gallium nitride GaN (No. 186), B4 structure, fully relaxed (pure) shear in the (11-22)[11-2-3] system by r²SCAN => shortest interatomic distance d(Ga–N) at the highest stress for pairs that were neighbours before straining 1.93 Å, max. Ga-N interatomic distance at max. stress (zero-strain neighbor list) 2.01 Å